DFT results

At the PBE+D3(BJ) level, a 2D slab of β-indium(II) selenide (2 layers) shows a cleavage energy of 0.30 J/m2.